## MoRuCoSi3 (molybdenum ruthenium cobalt silicide) (R3m), W_Mo center (4-fold site), 1 out of 6
MACE-MPA-0 (machine-learned potential) results
substitution energy: 0.21 eV

## Ru3Rh2CoAl6 intermetallic (Immm)
WC results
density of states within about 0.4 eV of the Fermi energy: 0.509 states/eV per atom

## InAl5N5P (Cm), neutral V_N center (site 2 of 5), 36-atom supercell
LDA results
calculated energy gap between occupied and unoccupied states: 0.000 eV

## (100)-oriented ordered In0.4Ga0.6Sb surface (I-4m2), slab thickness = 8.9 Å
PBEsol+D3 results
remark: doubtful: it includes the strain energy of another functional's geometry
γ_surf: 0.65 J/m2

## BaCoO3 (barium cobaltate) (Cmcm), (010) facet, slab thickness = 9.6 Å
PBEsol results
remark: doubtful
γ_surf: 0.50 J/m2

## Hf2MoN3 (hafnium molybdenum nitride) (P-6m2), neutral Hf_Mo center, vs. pure elements, 48 atoms/cell
PBEsol results
defect formation energy: -4.23 eV

## Al2BP3 (Imm2), (100) surface, 7.2 Å film
PBEsol results
calculated Eg^dir: 0.796 eV

## LaAuSn intermetallic (F-43m), (110) facet, slab thickness = 4.9 Å
PBEsol results
γ_surf: 1.07 J/m2

## Ti3Cu4Al (Pmm2), Fe substituting for Cu (site 3 of 3), 1 in 16
r2SCAN results
substitution energy: 0.53 eV

## Be17Zr2 intermetallic (R-3m), Ti_Zr center, 1 out of 4
r2SCAN results
unit-cell edge length a: 7.472 Å
c lattice constant: 10.91 Å
average bond length at the dopant site (19 nearest neighbors): 2.732 Å
ΔV_atom/V_atom: -1.619 %

## NbS (niobium(II) sulfide) (P3m1), Zn_Nb center, 1 out of 18
PBEsol results
substitution energy: 1.95 eV

## LaAg2Zn10 intermetallic (P-1), neutral Ag_Zn center (next to 2 Ag, 1 La and 11 Zn), 26-atom supercell
v2-sregTM results
density of states within about 0.4 eV of the Fermi energy: 0.390 states/eV per atom

## YScTaNbO8 (P2)
r2SCAN results
electron effective mass m*: 2.25 m_0

## BeHgS2 (beryllium mercury sulfide) (R3m), neutral V_Hg center, 28-atom supercell
r2SCAN results
average outward breathing displacement of the defect's nearest neighbours: -0.245 Å
largest displacement of a host atom: 0.361 Å

## Pd4CuNiIn6 intermetallic (I4/mmm)
PBEsol results
volume per atom: 16.6 Å^3/atom

## CaPdCuGa intermetallic (R3m), (11-20) facet, slab thickness = 4.3 Å
r²SCAN+SOC results
remark: doubtful
WF: 3.81 eV

## NbWPd2Si2 (niobium tungsten palladium silicide) (P21/m), Pt_Pd center (site 1 of 2), 1 out of 8
PBEsol results
density of states within about 0.4 eV of the Fermi energy: 0.503 states/eV per atom

## AsSeCl (P21/m)
HSE06+D3 results
volume per atom: 25.3 Å^3/atom

## TiTa2Ge2 (titanium tantalum germanide) (P4/mbm)
PBEsol results
E_f: -0.50 eV/atom

## ordered Ga0.4Al0.6N (C2/m)
PBEsol results
remark: doubtful
electron effective mass m*: 0.35 m_0

## Ti2NbPd intermetallic (P4/mmm), (110) facet, slab thickness = 4.5 Å
SOGGA results
calculated bandgap energy: 0.00 eV

## Ta4Cr2C3 (tantalum chromium carbide) (P3m1), Nb_Ta center (site 4 of 4), 1 out of 16
GAM results
density of states within about 0.4 eV of the Fermi energy: 0.444 states/eV per atom

## Pb3CdSnS5 (Cm), neutral Pb vacancy (site 2 of 3), 30-atom cell, from the pure elements
HSE06 results
remark: doubtful: it includes the strain energy of another functional's geometry
defect formation energy: 1.17 eV

## RbK7H2Cl2Br4 (Cm)
PBEsol results
remark: doubtful: two programs disagree under PBEsol
hole eff. mass (directional harmonic avg.): 4.459 m_0